DFT results

* Y4Ag4Se3STe4 (Pm): HSE06 mean distance from Se to its 7 nearest neighbours 3.067 Å, mean distance from S to its 7 nearest neighbours 3.031 Å